Simulation summary

wurtzite ZnO (P63mc), In on Zn's site next to a vacancy of Zn, net spin 2 μB at charge +1 and 1 μB at charge 0
functional: DD-r²SCAN
remark: such values missed their lab check
Franck–Condon shift dFC in charge state +1, from the geometry of charge state 0: 0.80 eV
dimensionless Huang–Rhys coupling constant S for the defect relaxing in charge state +1 from its charge 0 geometry: 26
effective phonon frequency ħΩ for charge state +1 in the +1/0 configuration coordinate diagram: 26 meV
Franck–Condon shift dFC in charge state 0, from the geometry of charge state +1: 0.96 eV
dimensionless Huang–Rhys coupling constant S for the defect relaxing in charge state 0 from its charge +1 geometry: 27
effective phonon frequency ħΩ for charge state 0 in the +1/0 configuration coordinate diagram: 32 meV

TaSi₂ (P6₂22), K solute, chemical potentials bounded by the elemental phases or spontaneous vacancy formation, competing compounds not considered
functional: PBEsol on r²SCAN geometries
remark: the same calculation in r2SCAN missed its lab check
activation energy for Si-vacancy-mediated diffusion at equilibrium under Ta-rich conditions, referenced to the most stable site: 2.04 eV
activation energy for Si-vacancy-mediated diffusion at equilibrium under Si-rich conditions, referenced to the most stable site: 4.71 eV